formula; symmetry; theory; result
K3Sr2PaS6; C2/m; r2SCAN+rVV10; occupied S 3p band center relative to the valence band maximum -1.01 eV
K2PuI4Cl2; C2/m; r2SCAN+U; "occupied I 5p band center relative to the valence band maximum -1.23 eV; electron occupation of the 3p subshell per chlorine atom 5.4; occupied Cl 3p band center relative to the valence band maximum -2.44 eV"
Tl4Y3UTe8; R-3m; r2SCAN+rVV10; "occupied U 5f band center relative to the valence band maximum -0.11 eV; electron occupation of the 5s subshell per tellurium atom 1.7; occupied Te 5s band center relative to the valence band maximum -11.35 eV; electron occupation of the 5p subshell per tellurium atom 4.5; occupied Te 5p band center relative to the valence band maximum -2.85 eV"
KIn3Cl6; P2_1/c; r2SCAN+rVV10; occupied Cl 3p band center relative to the valence band maximum -2.70 eV